At the r2SCAN+rVV10 level, NaCrTi2O6 (sodium chromium titanium oxide) (space group C2/m, monoclinic) shows a density ρ of 3.57 g/cc, a formation energy with respect to competing phases of 71 meV atom⁻¹ and an energy of cohesion of 6.08 eV/atom.
According to HSE06 hybrid DFT, Sr4SeS3 (space group Pm-3m) has a ΔH_f of -2.30 eV/atom.
At the r2SCAN meta-GGA level, CuSiO3 (space group Pnma) shows a maximum altermagnetic splitting ΔE_max of 0.11 eV, an avg. altermagnetic splitting ΔE_avg of 0.015 eV and a stabilization energy of the best altermagnetic state over the best non-altermagnetic state of 2.4 meV per magnetic atom.
At the r2SCAN+U level, BaCoSi2O6 (space group Cmme, orthorhombic) shows a theoretical minimum direct band gap of 2.65 eV.
At the r2SCAN meta-GGA level, K4TiSiP4 (space group I222, orthorhombic) shows a volume per atom of 27.7 A^3/atom.
At the r2SCAN meta-GGA level, galena (PbS) (space group Fm-3m, cubic) shows a ΔH_f of -0.67 eV/atom. As measured, PbS (Fm-3m) has a formation enthalpy of -100.4 kJ/mol, or -0.5203 eV/atom (298 K).
According to r2SCAN meta-GGA, CdMnCr4S8 (cadmium manganese chromium sulfide) (space group F-43m, cubic) has a highest magnetic moment on any atom of 4.14 μ_B, a magnetization of 0.31 T and a lowest energy among non-FM spin configurations, referenced to FM of -2 meV per magnetic atom.
At the r2SCAN+rVV10 level, TiOTe (space group P4/nmm, tetragonal) shows a ΔH_f of -1.99 eV/atom.
At the r2SCAN meta-GGA level, Ba2CoO3 (barium cobalt oxide) (space group P4/nmm, tetragonal) shows a ΔH_f of -2.22 eV/atom.
At the r2SCAN+rVV10 level, intermetallic Th2Bi (space group P4/nmm, tetragonal) shows a ΔH_f of -0.42 eV/atom.
According to r2SCAN+rVV10, half-Heusler TaIrSn has a ΔH_f of -0.61 eV/atom.
According to HSE06 hybrid DFT, LiPbCu2F7 (lithium lead copper fluoride) (space group Cc, monoclinic) has a ΔH_f of -2.18 eV/atom.
According to HSE06 hybrid DFT, Na2TiO3 (sodium titanium oxide) (space group C2/m, monoclinic) has a volume per atom of 10.9 A^3/atom.
At the r2SCAN meta-GGA level, intermetallic ReOs9 (space group R3m, rhombohedral) shows a ΔH_f of 0.01 eV/atom.
At the r2SCAN+rVV10 level, TlCuFe2O4 (thallium copper iron oxide) (space group R-3, rhombohedral) shows a ΔH_f of -1.19 eV/atom.
According to r2SCAN+rVV10, NaAuTe (sodium gold telluride) (space group P6_3/mmc, hexagonal) has a ΔH_f of -0.58 eV/atom.
At the DFT (PBE) level, Os4PbB4 (osmium lead boride) (space group P4_2/n, tetragonal) shows a volume per atom of 13.0 A^3/atom.
At the HSEsol level, NaBeAs (sodium beryllium arsenide) (space group F-43m, cubic) shows a theoretical VBM–CBM gap of 2.26 eV.
At the DFT (PBE) level, sodalite-type BaB3C3 shows a density ρ of 5.46 g/cc, a formation energy with respect to competing phases of 534 meV atom⁻¹, an energy of cohesion of 6.05 eV/atom and a DOS at the Fermi level of 0.14 per eV per atom.
According to r2SCAN+rVV10, Cs2Sn2S5 (cesium tin sulfide) (space group R3, rhombohedral) has a total magnetic moment per atom of 0.00 μB per atom.
At the HSE06 hybrid DFT level, SbAs3S6 (space group P1) shows a theoretical VBM–CBM gap of 2.56 eV.
According to HSE06 hybrid DFT, Mg2CdAs2 (magnesium cadmium arsenide) (space group P3m1, trigonal) has a ΔH_f of -0.52 eV/atom.
At the r2SCAN meta-GGA level, TaW5B2H (space group Amm2, orthorhombic) shows a density ρ of 17.04 g/cc, a formation energy with respect to competing phases of 112 meV atom⁻¹, an energy of cohesion of 7.13 eV/atom and a DOS at the Fermi level of 0.42 per eV per atom.
At the r2SCAN+rVV10 level, Cr3TeBr6F (space group P3m1, trigonal) shows a ΔH_f of -1.16 eV/atom.
According to r2SCAN meta-GGA, intermetallic Ta2OsPtSn2 (space group P-4m2, tetragonal) (non-spin-polarized) has a ΔH_f of -0.44 eV/atom.
At the HSE06 hybrid DFT level, LuAc2ScO6 (space group P21/m) shows a ΔH_f of -3.60 eV/atom.
At the r2SCAN meta-GGA level, Nb2CoB2H (space group P4/mbm, tetragonal) (non-spin-polarized) shows a bulk modulus of 272 GPa.
According to HSEsol, TlSe-type TlS has a ΔH_f of -0.26 eV/atom. When TlS (I4/mcm) is measured, the formation enthalpy is -52.72 kJ/mol (298 K).
According to HSE06 hybrid DFT, CdGa4Sb4S (space group R3m, rhombohedral) has a theoretical VBM–CBM gap of 0.76 eV.
According to r2SCAN meta-GGA, intermetallic GdPt2Cd5 (space group Amm2, orthorhombic) has a density ρ of 10.81 g/cc, a formation energy with respect to competing phases of 40 meV atom⁻¹, an energy of cohesion of 3.06 eV/atom and a DOS at the Fermi level of 0.40 per eV per atom.
According to r2SCAN meta-GGA, intermetallic Ti5Ni4 (space group P6_3/mcm, hexagonal) has a total magnetic moment per atom of 0.00 μB per atom.
According to DFT (PBE), La2RhGe2 (lanthanum rhodium germanide) (space group C2/m, monoclinic) has a volume per atom of 24.5 A^3/atom.